Computed values

single Pt atom on unsupported pristine monolayer hexagonal BN at 4% equibiaxial tensile strain, at the transition state for passing through by r²SCAN+rVV10 → atom–sheet distance, measured from the sheet's mid-plane 1.39 angstrom, Bader charge on the Pt atom -0.15 e, μ_Pt (Hirshfeld) 0.00 Bohr magnetons, total magnetic moment 0 Bohr magnetons, closest Pt–N distance 1.99 angstrom, closest Pt–B distance 2.02 angstrom
one Nb atom on a free-standing pristine MoSe<sub>2</sub> monolayer with the trigonal prismatic 1H structure, at its deepest site by r²SCAN+rVV10 (remark: a lower state that displaces an atom of the sheet isn't counted) → atom–sheet distance, measured from the sheet's mid-plane 0.39 angstrom, Bader charge on the Nb atom 1.36 e, μ_Nb (Hirshfeld) 0.13 Bohr magnetons, total magnetic moment 1 Bohr magnetons, closest Nb–Se distance 2.52 angstrom, closest Nb–Mo distance 2.54 angstrom
free-standing monolayer 1H-MoS<sub>2</sub> with a 21.8°, Mo-Mo-bonded 5-7 tilt boundary and one adsorbed Sn atom, at the transition state for passing through by r²SCAN+rVV10 → atom–sheet distance, measured from the sheet's mid-plane 0.00 angstrom, Bader charge on the Sn atom 0.72 e, μ_Sn (Hirshfeld) 0.02 Bohr magnetons, total magnetic moment 0 Bohr magnetons, closest Sn–S distance 2.51 angstrom, closest Sn–Mo distance 2.52 angstrom
lone lithium atom on a free-standing one-layer 1T-ZrS<sub>2</sub> membrane with two S vacancies, one in each face and as near each other as possible, at the transition state for passing through by r²SCAN+rVV10 → atom–sheet distance, measured from the sheet's mid-plane 0.24 angstrom, Bader charge on the Li atom 0.88 e, closest Li–S distance 2.31 angstrom, closest Li–Zr distance 2.86 angstrom, distortion energy of the sheet 1.85 eV
single Ti atom on freestanding pristine monolayer GaS, at the transition state for passing through by r²SCAN+rVV10 (remark: the highest hop lies on one face, not in the crossing) → atom–sheet distance, measured from the sheet's mid-plane 3.88 angstrom, Bader charge on the Ti atom 0.97 e, μ_Ti (Hirshfeld) 2.53 Bohr magnetons, total magnetic moment 4 Bohr magnetons, closest Ti–S distance 2.55 angstrom, distortion energy of the sheet 0.66 eV
one Co atom on free-standing monolayer h-BN with a four-atom hole (one N and its three neighbours) whose 6 rim atoms each carry one H, at the transition state for passing through by r²SCAN+rVV10 → atom–sheet distance, measured from the sheet's mid-plane 0.10 angstrom, Bader charge on the Co atom 0.15 e, μ_Co (Hirshfeld) 2.46 Bohr magnetons, total magnetic moment 3 Bohr magnetons, closest Co–N distance 2.05 angstrom, distortion energy of the sheet 0.69 eV
single Ag atom on freestanding pristine monolayer GaSe, where it lands by r²SCAN+rVV10 (remark: this method missed its lab check) → atom–sheet distance, measured from the sheet's mid-plane 4.27 angstrom
In/1H-WSe<sub>2</sub> free-standing monolayer with one Se2 double vacancy, both Se atoms of a column removed (one In atom), at the transition state for passing through by r²SCAN+rVV10 (remark: the saddle is unconfirmed) → atom–sheet distance, measured from the sheet's mid-plane 1.69 angstrom, Bader charge on the In atom 0.34 e, μ_In (Hirshfeld) 0.01 Bohr magnetons, total magnetic moment 1 Bohr magnetons, closest In–W distance 2.68 angstrom, distortion energy of the sheet 4.04 eV